DFT results

We ran DFT-r2SCAN on FeO₆Sr₂Ta [P4/mmm] (under uniaxial strain of +0.8% in the [100] direction) and found that its mean density of states in a window of roughly ±0.2 eV centred on E_F is 0.140 states/eV per atom, its spin polarisation in the vicinity of the Fermi level is -66.77 %, its maximum spin magnetic moment on a single atom is 4.008 μ_B, its E_strained − E_unstrained is 0.735 meV atom⁻¹ and its stress along the uniaxial loading direction (positive for tension) is 2.446 GPa. When Co₃Mn [Pm3̄m] is calculated with DFT-PBEsol (remark: doubtful), the mean density of states in a window of roughly ±0.2 eV centred on E_F is 1.922 states/eV per atom and the average v_F is 2.176 10⁵ m/s. We ran DFT (LDA) on NPY₂ [R3̄m] (under uniaxial strain of +0.8% in the [11̄00] direction) and found that its mean density of states in a window of roughly ±0.2 eV centred on E_F is 0.134 states/eV per atom. When Hf3ZrN4 [Pm-3m] is calculated with PW91, the mean density of states in a window of roughly ±0.2 eV centred on E_F is 0.321 states/eV per atom. When a two-dimensional structure of MoTe₂ (biaxial strain ε_∥ = -1.6%) is calculated with DFT-PBEsol, the mean density of states in a window of roughly ±0.2 eV centred on E_F is 0.271 states/eV per atom, the E_strained − E_unstrained is 8.092 meV atom⁻¹ and the average in-plane stress σ_2D (+ tensile, − compressive) is -2.223 N/m. When hexagonal close-packed La (+1% biaxial strain parallel to (0001)) is calculated with DFT (LDA), the mean density of states in a window of roughly ±0.2 eV centred on E_F is 1.747 states/eV per atom, the average v_F is 3.782 10⁵ m/s and the mean in-plane stress σ_∥ (positive = tensile) is 0.329 GPa. When MoN₂Ti [R3̄m] is calculated with DFT-r2SCAN, the mean density of states in a window of roughly ±0.2 eV centred on E_F is 0.527 states/eV per atom and the average v_F is 5.291 10⁵ m/s. We ran DFT (LDA) on CdSnSe2 [P4/nmm] and found that its mean density of states in a window of roughly ±0.2 eV centred on E_F is 0.283 states/eV per atom.